DFT results

Task: estimate the r²SCAN+rVV10 result for BF₃ on the AlN(0001) surface with 3/4 ML NH₂ and 1/4 ML NH₃ on the top Al atoms (coverage 1.00 per nm², intact) (remark: the slab has an unscreened polarization field).
Answer: shortest adsorbate–surface B–N distance 1.61 Å, shortest N-H···F hydrogen bond length, from surface H to acceptor F 1.86 Å and largest Δr(B–F) upon adsorption 0.083 Å

Q: What does r²SCAN+rVV10 give for BCl₃ adsorbate on TiN(111) capped with a saturated NH layer in place of the next N layer (coverage 1.08 per nm², intact) (remark: an idealized termination)?
A: The shortest adsorbate–surface B–N distance is 1.54 Å, the shortest N-H···Cl hydrogen bond length, from surface H to acceptor Cl is 2.23 Å and the largest Δr(B–Cl) upon adsorption is 0.176 Å.